{"compound": "In2PAs", "space_group": "P-4m2", "method": "HSE06@PBE", "theoretical energy gap [eV]": 0.92}
{"compound": "rhombohedral PtRhCu2", "space_group": "R3m, No. 160", "system": "at the lattice parameters of PtNiCu2", "method": "DFT (PBEsol)", "electronic density of states near the Fermi level (within about 0.2 eV) [states/eV per atom]": 1.001, "mean Fermi velocity ⟨v_F⟩ [10⁵ m/s]": 3.548}
{"compound": "KNbH3", "space_group": "Pm-3m", "system": "+2% biaxial strain in the (111) plane", "method": "DFT (PBE)", "softest optical mode frequency at q = 0 (negative if unstable) [cm⁻¹]": 164.4}
{"compound": "hexagonal SbAgSn2Bi2", "space_group": "P-6m2, No. 187", "method": "DFT (PBE)", "mean atomic volume [Å³ per atom]": 27.8}
{"compound": "NaCl-type YSb", "system": "under 4.5 GPa pressure", "method": "PW91", "electronic density of states near the Fermi level (within about 0.2 eV) [states/eV per atom]": 0.144}
{"compound": "Ru", "space_group": "Fm-3m", "method": "SCAN", "electronic density of states near the Fermi level (within about 0.2 eV) [states/eV per atom]": 1.007, "mean Fermi velocity ⟨v_F⟩ [10⁵ m/s]": 7.116}
{"compound": "orthorhombic TiTaAl6", "space_group": "Cmmm, No. 65", "method": "r2SCAN meta-GGA", "formation energy from the elements [eV/atom]": -0.41}
{"compound": "cubic Pb2HfSnO6", "space_group": "Fm-3m, No. 225", "method": "DFT (PBEsol)", "mean atomic volume [Å³ per atom]": 13.7}
{"compound": "monoclinic Mg3CdCo2Te6", "space_group": "Pm, No. 6", "method": "SevenNet-l3i5 (machine-learned potential)", "softest optical mode frequency at q = 0 (negative if unstable) [cm⁻¹]": 22.24}
{"compound": "tetragonal V2Se5", "space_group": "I4/mmm, No. 139", "system": "under 3 GPa pressure", "method": "DFT (PBEsol)", "lattice parameter along the a axis [angstrom]": 6.367, "c-axis lattice parameter [angstrom]": 10.82, "density [g/cm³]": 3.762, "average distance from each atom to its closest neighbor [angstrom]": 2.262, "shortest center-to-vertex distance in the Se coordination polyhedron [angstrom]": 2.203, "maximum first-shell Se–neighbour separation r_max [angstrom]": 2.306}
{"compound": "hexagonal Pd2CuSn", "space_group": "P-6m2, No. 187", "method": "PET-OMat-S (machine-learned potential)", "mean atomic volume [Å³ per atom]": 18.3}
{"compound": "orthorhombic YHf2Nb", "space_group": "Pmm2, No. 25", "system": "at the lattice parameters of ScHf2Nb", "method": "DFT (PBE)", "electronic density of states near the Fermi level (within about 0.2 eV) [states/eV per atom]": 0.978, "mean Fermi velocity ⟨v_F⟩ [10⁵ m/s]": 2.790}
{"compound": "orthorhombic SrCaRu2O6", "space_group": "Imm2, No. 44", "method": "DFT (PBEsol)", "formation energy from the elements [eV/atom]": -1.91}
{"compound": "tetragonal GdCo2Si2", "space_group": "I4/mmm, No. 139", "system": "-1.2% [001] uniaxial strain", "method": "DFT (PBE)", "net magnetization [Bohr magnetons per atom]": 1.43}
{"compound": "tetragonal EuSn3", "space_group": "P4/mmm, No. 123", "method": "r2SCAN meta-GGA", "electronic density of states near the Fermi level (within about 0.4 eV) [states/eV per atom]": 0.735, "highest spin moment of any atom [Bohr magnetons]": 6.824}
{"compound": "orthorhombic AlBN2", "space_group": "Pmma, No. 51", "system": "under 1.5 GPa pressure", "method": "HSE06@PBE", "theoretical lowest direct bandgap [eV]": 4.093}